Computed values

monoclinic Cu2GaBSe3S (Pm, #6) by DFT (r2SCAN) -> volume per atom 18.6 A^3/atom
orthorhombic AgCu (Cmmm, #65) by PET-MAD-S 1.6 (machine-learned potential) (remark: without LO-TO splitting) -> highest-frequency Γ mode without LO–TO splitting 233 cm-1
Fe5CoNi4 (P4/mmm) by DFT-PBEsol -> near-Fermi-level density of states (DOS, window half-width ≈ 0.2 eV) 0.842 states/eV per atom, DOS spin polarization near EF -28.41 %, GH 96.31 GPa, VRH Young's modulus 250.1 GPa, elastic constant C11 378.7 GPa, elastic constant C12 56.38 GPa
orthorhombic Ag2BiAlS4 (Pmn2_1, #31), S-site P (P_S) (site 1 of 3), 12.5% P by hybrid DFT (HSE06) -> theoretical maximum gap around the Fermi energy 1.498 eV, theoretical gap between the highest occupied and lowest unoccupied levels 0.000 eV
InGa2Y2ScN6 (Amm2) by hybrid DFT (HSE06) (remark: doubtful: it includes the strain energy of another functional's geometry) -> energy of mixing ΔE_mix (reference states: InGa2Sc3N6 and InGa2Y3N6, both in space group Amm2) -5.563 meV/atom
monoclinic ordered TaSe0.25S2.75 (Pm, #6) by HSE06+D3(BJ) (remark: doubtful: it includes the strain energy of another functional's geometry) -> ΔEf -1.02 eV/atom
NaCl-type ThN (001), 10.2 Å film by DFT (r2SCAN) -> near-Fermi-level density of states (DOS, window half-width ≈ 0.2 eV) 0.429 states/eV per atom
monoclinic NaVO2F2 (P2_1, #4), Na-site Li (Li_Na), 1 in 4 by DFT (r2SCAN) -> unit-cell parameter a 6.292 angstrom, b lattice parameter 3.491 angstrom, lattice parameter c 7.057 angstrom, average distance from the dopant site to its 6 nearest neighbors 2.122 angstrom, change in average atomic volume -3.809 %
triclinic Ge4C (P-1, #2), Ge-site As (As_Ge) (site 4 of 4), 1 in 24 by DFT-PBEsol -> ΔE_sub 0.20 eV
monoclinic Sn5Se5S (C2/m, #12) by r2SCAN-L -> near-Fermi-level density of states (DOS, window half-width ≈ 0.4 eV) 0.408 states/eV per atom
O1-NiO2 (P-3m1) by evGW0@r2SCAN -> theoretical maximum gap around the Fermi energy 2.371 eV, theoretical gap between the highest occupied and lowest unoccupied levels 2.371 eV
tetragonal MgCd2Hg2Se5 (I-4m2, #119) by WC (remark: doubtful: the gap is so narrow that the bands may be inverted) -> me* 0.03 m₀